[transition-state theory on optB88-vdW//r2SCAN+rVV10] a-Al2O3 slab with 7.2 surface OH per nm², Mo(CO)6 adsorbed on a full inhibitor layer of HCOOH (bound by HCOOH + OH* → CHO2* + H2O; 4.5 per nm²), 1.11 nm² supercell (remark: not checked against measurements; one patch of a glass that a learned potential made; the slab has a lower form; with estimated vibrations): Arrhenius activation energy of molecular desorption (250 °C) = 0.64 eV, log10 of the rate constant of molecular desorption in s⁻¹ (150 °C) = 8.8, log10 of the rate constant of molecular desorption in s⁻¹ (250 °C) = 10.3, log10 of the rate constant of molecular desorption in s⁻¹ (350 °C) = 11.3
[r2SCAN+rVV10] 3-layer WSe2 slab with the stacking sequence AbA BcB CaC, stacking read from the bottom up, capitals denote anions, perpendicular displacement field D/ε0, positive from bottom to top, ions clamped (remark: not checked against measurements): out-of-plane electronic polarizability per area over ε0 (slope of the potential step against the field) = 16.64 Å
[BEEF-vdW on rescaled rev-vdW-DF2 geometries] single Cl dopant replacing a host atom 2.5 Å under the Mo(111) surface (remark: the same calculation in rev-vdW-DF2 missed its lab check on pure metals): substitution energy (Cl taken from gaseous HCl minus ½ H2, Mo returned to solid Mo) = 4.38 eV, segregation energy (from the like site 5.2 Å deep, negative if this site is favored) = 0.07 eV
[scalar-relativistic ωB97M-V] an isolated pair of neutral Ca and Bi atoms, lowest electronic state found, head-on collision, by centre-of-mass energy (remark: not checked against measurements; lacks spin-orbit coupling, which matters here): distance of closest approach (at 1 eV) = 2.322 Å, distance of closest approach (at 3 eV) = 2.122 Å, distance of closest approach (at 10 eV) = 1.820 Å, distance of closest approach (at 30 eV) = 1.519 Å, distance of closest approach (at 100 eV) = 1.190 Å
[r2SCAN+rVV10] gaseous methylamine (MeNH2), N atom (bonded to 2 H and C), isolated-molecule calculation: bond length N-H = 1.01 Å, bond length N-C = 1.46 Å
[r2SCAN+rVV10] polar orthorhombic (Pca21) Hf0.5Zr0.5O2 with Sc on 6.25% of the cation sites and compensating vacancies on 1.56% of the O sites, (111) film at -2% biaxial strain, one quasi-random Hf15Zr15Sc2O63 cell, uniform polarization reversal with the polar and spacer layers swapping roles: mean travel of the anions relative to the cations = 0.576 Å, effective charge of an anion over its travel = -1.97 e
[rev-vdW-DF2] SiH2F2 adsorbate on TaSi2(10-12), Si-terminated: shortest bond from adsorbate Si to surface Ta = 2.67 Å, shortest bond from adsorbate Si to surface Si = 2.69 Å, shortest bond from adsorbate H to surface Ta = 1.89 Å, F-Si bond length within the adsorbate = 1.62 Å, longest Si-H bond length within the adsorbate = 1.69 Å
[rev-vdW-DF2] CH3CHCHC adsorbed on the Co/Si termination of CoSi(100) (remark: this method missed its lab check): formation energy (against CH4(g) and H2(g)) = 3.69 eV
[LAK on r2SCAN geometries] amorphous form of InGaZnO4, In atom (bonded to 5 O at 2.08 to 2.29 Å), non-defective cell, melt-quench realization 1 (remark: such values missed their lab check, which had only other elements; a learned potential made the glass): quadrupole coupling C_Q of ¹¹⁵In = 263 MHz
[binary-encounter-Bethe (BEB) theory on Hartree-Fock orbitals with an ωB97M-V threshold] gaseous Mo(CO)4(NH3), name: amminetetracarbonylmolybdenum (remark: not checked against measurements; Hartree-Fock's electronic state may differ from DFT's): electron-impact ionization rate coefficient (Maxwellian electrons, kT = 2 eV) = 1.4e-15 m³/s, electron-impact ionization rate coefficient (Maxwellian electrons, kT = 3 eV) = 7e-15 m³/s, electron-impact ionization rate coefficient (Maxwellian electrons, kT = 5 eV) = 3.2e-14 m³/s, electron-impact ionization rate coefficient (Maxwellian electrons, kT = 10 eV) = 1.4e-13 m³/s
[r2SCAN+rVV10] one Ca atom on defect-free freestanding single-layer 1H-MoS2, at its adsorption site: Bader charge of Ca = 1.26 e, shortest Ca-S distance = 2.71 Å, shortest Ca-Mo distance = 3.48 Å
[DFT (r2SCAN)] fcc Au Σ9 (221)[1-10] symmetrical tilt grain boundary with Pb impurity, 1 solute atom per 0.77 nm² (remark: only its sign was checked against measurements): Rice-Wang change in the work of separation per solute atom (negative if embrittling) (solute left where the cleavage finds it) = -0.71 eV, change in the work of separation per area (solute left where the cleavage finds it) = -0.15 J/m²